Calculated properties

H in an interstitial position (H_i) in AlMg14Sb (No. 187) was studied in r²SCAN, where its effective volume of one added hydrogen atom equals 3.7 Å^3 and its change in total cell magnetisation on addition of one hydrogen atom equals 0.00 Bohr magnetons. Y5Se2 (No. 15) (face: (1 0 0)) was studied in LDA, where its surface energy γ of the (100) face with its energetically favored termination equals 0.86 J m⁻² and its Φ_(100) (most stable termination) equals 2.98 eV. Li2ZnSnTe4 (I-42m) (face: (1 1 8)) was studied in r2SCAN+rVV10 (remark: with most of the surface rearranged), where its relative area of the {118} form in the equilibrium morphology equals 0.0 %. ZnC4H2O4·2H2O (No. 14) was studied in r2SCAN+rVV10, where its enthalpy of formation equals -0.92 eV per atom. Within HSE, Sr3Si2As4 (No. 15) is found to have a computed bandgap energy of 1.56 eV. Within r²SCAN, Ti2Er2O7(211) (No. 227) is found to have a r²SCAN adsorption energy E_ads of molecularly adsorbed H2 of -0.36 eV. Within r2SCAN+rVV10, TaScGe (No. 129) is found to have a shear modulus of 52 GPa and a tensile modulus of 139 GPa. PbBaBr2F2 (No. 99) was studied in HSE, where its enthalpy of formation equals -2.50 eV per atom. Within r2SCAN, quasi-harmonic to first order, monoclinic La2SiO5 is found to have a r²SCAN linear thermal expansion coefficient α_c at 300 K of 9.5 10⁻⁶/K. Within r²SCAN, TiPo (No. 194) (without spin polarization) is found to have an enthalpy of formation of -0.23 eV per atom. CdMg5S6 (No. 12) was studied in r²SCAN, where its ρ_calc equals 3.26 g/cm^3, its formation energy ΔE_cp relative to the most competing phases equals 26 meV/atom and its energy of cohesion equals 3.79 eV per atom. Sn12Au4Ca (No. 204) was studied in r²SCAN, where its average volume per atom equals 26.2 Å^3/atom.